First-principles data

MgIr2Si [Cmcm] by r2SCAN → worst-axis ρ0λ 24.5 ×10⁻¹⁶ Ω m²
CaIrBi2 [P4/nmm] by r²SCAN+rVV10 → worst-axis ρ0λ 53.2 ×10⁻¹⁶ Ω m²